DFT results

Crystal, Space group, Method, Result
MgBeF4, Ia-3d, DFT-r2SCAN, mass density 3.17 g/cm^3; formation energy ΔEcp relative to the most competing phases 153 meV/atom; E_coh per atom 5.02 eV atom⁻¹
AcCuAs2, P21/m, r²SCAN+rVV10, mass density 8.16 g/cm^3; formation energy ΔEcp relative to the most competing phases -16 meV/atom; E_coh per atom 4.48 eV atom⁻¹; density of states at the Fermi level 0.13 per eV per atom
ordered In0.25Al0.75S, P63/mmc, r²SCAN+rVV10, mass density 2.91 g/cm^3; formation energy ΔEcp relative to the most competing phases 137 meV/atom; E_coh per atom 4.19 eV atom⁻¹
Al3UMo4O20, P1, r²SCAN+U, mass density 4.07 g/cm^3; formation energy ΔEcp relative to the most competing phases 109 meV/atom
ordered Mg0.2Zn0.8S, Pmn21, DFT-r2SCAN, mass density 3.83 g/cm^3; formation energy ΔEcp relative to the most competing phases 26 meV/atom; E_coh per atom 3.33 eV atom⁻¹
K2HfSi3O9, P63/m, DFT-r2SCAN, mass density 3.82 g/cm^3; formation energy ΔEcp relative to the most competing phases -10 meV/atom; E_coh per atom 6.26 eV atom⁻¹
Ca2Co3O8, R-3m, r²SCAN+U, mass density 4.40 g/cm^3; formation energy ΔEcp relative to the most competing phases 61 meV/atom
MgRuSi, P4/nmm, DFT-r2SCAN, mass density 5.11 g/cm^3; formation energy ΔEcp relative to the most competing phases 13 meV/atom; E_coh per atom 4.73 eV atom⁻¹; density of states at the Fermi level 0.39 per eV per atom
SrAcAlTiO6, P4/nmm, DFT-r2SCAN, mass density 6.90 g/cm^3; formation energy ΔEcp relative to the most competing phases -9 meV/atom; E_coh per atom 6.59 eV atom⁻¹
ordered PtTe1.5S0.5, P-3m1, r²SCAN+rVV10, mass density 9.57 g/cm^3; formation energy ΔEcp relative to the most competing phases 75 meV/atom; E_coh per atom 4.16 eV atom⁻¹; density of states at the Fermi level 0.38 per eV per atom
Nb4CoGa, P4/nbm, DFT-r2SCAN, mass density 8.46 g/cm^3; formation energy ΔEcp relative to the most competing phases 54 meV/atom; E_coh per atom 5.73 eV atom⁻¹; density of states at the Fermi level 0.67 per eV per atom
Mn9Ag2Al5, P4/mmm, DFT-r2SCAN, mass density 5.98 g/cm^3; formation energy ΔEcp relative to the most competing phases 61 meV/atom; E_coh per atom 3.45 eV atom⁻¹; density of states at the Fermi level 0.66 per eV per atom